Simulation summary

Formula	Theory	Remark	Result
LaGaO3/Y0.5La0.5ScO3 on a (001) SrTiO3 substrate	a dielectric-dependent hybrid + SOC	this method failed a lab check: barrier for electrons	electron barrier from the first layer into the second 0.683 eV
AlP (110) on an AgGaTe2 (101) substrate	r2SCAN+rVV10 with HSE06 band edges	-	valence offset (film less substrate) -1.03 eV; conduction offset (film less substrate) 0.175 eV
Pnma InSbS3(001) on Fm-3m PbTe(111)	r2SCAN+rVV10	-	work of separation 0.271 J/m²; shortest distance across 3.07 Å; interface dipole 0.235 eV
Li (110) grown on LaRh (010)	r2SCAN+rVV10	-	work of separation 1.08 J/m²; shortest distance across 2.82 Å; contact potential 0.466 eV
Ga0.8125Al0.1875N/AlN on a (0001) In0.125Al0.875N substrate	HSE06 + SOC	-	electron barrier from the first layer into the second 1.16 eV; calculated first layer's gap 3.62 eV; calculated second layer's gap 5.25 eV
YSF (10-10) grown on CaS (100)	r2SCAN+rVV10	-	work of separation 0.363 J/m²; shortest distance across 2.73 Å; interface dipole 0.431 eV
GaSb (110) on a cubic ZrO2 (110) substrate, lattice match 2	r2SCAN+rVV10 with HSE06 band edges	-	valence offset (film less substrate) 3.42 eV; conduction offset (film less substrate) -0.964 eV
Ag2F (01-11)/YBO3 (100)	r2SCAN+rVV10 with HSE06 band edges	this method failed a lab check: a barrier's change between two metals on one substrate	electron barrier 4.02 eV; hole barrier 3.10 eV
Mo3Si (111) grown on Pb3O4 (110)	r2SCAN+rVV10	-	shortest distance across 1.78 Å; interface dipole -0.162 eV
I4/mcm CuAl2(110) on P63mc CdSe(10-10)	r2SCAN+rVV10	this method failed a lab check: work of separation	work of separation 0.979 J/m²
Li2O (111) on a Ba3P2O8 (0001) substrate	r2SCAN+rVV10 with HSE06 band edges	-	valence offset (film less substrate) 1.27 eV; conduction offset (film less substrate) 0.882 eV
Re (0001) contact to single-layer MoTe2	r2SCAN+rVV10 with HSE06 band edges	this method failed a lab check: a barrier's change between two contacts, against spectra	electron barrier 0.590 eV; hole barrier 0.786 eV
Im-3m Nb(100) on Pmc21 AlInN2(010) [wurtzite (10-10)]	r2SCAN+rVV10 with HSE06 band edges	this method failed a lab check: a barrier's change between two metals on one substrate	electron barrier 0.248 eV; hole barrier 2.27 eV
AlB2 (10-12) grown on Sr3P4 (100), lattice match 3	r2SCAN+rVV10	-	shortest distance across 1.98 Å
I4/mcm Hf2Si(101) on R-3c Al2O3(11-23), fit 2	r2SCAN+rVV10 with HSE06 band edges	this method failed a lab check: a barrier's change between two metals on one substrate	electron barrier 4.00 eV; hole barrier 4.20 eV
P-3m1 CaO2H2(0001) on P63mc ZnO(0001)B, fit 3	r2SCAN+rVV10	-	work of separation 1.24 J/m²; shortest distance across 1.00 Å; interface dipole -1.64 eV